DFT results

Ba2MnAlTe5 (barium manganese aluminum telluride) (Cmc2_1) by hybrid DFT (HSE06) -> theoretical bandgap energy 0.00 eV